(V_N + O) near the interface of polar-oriented GaN with overlying Si3N4 (depth 1.4 Å in a-Si3N4 from interface 2 with the N face (000-1) of GaN) was studied in hybrid DFT (HSE06) (remark: one site in one model; shallow levels aren't counted), where its stable defect charge at EF − EV = 0, with EV that of GaN equals 1 e and its most stable defect charge when the Fermi energy is at the bottom of the GaN conduction band equals -1 e.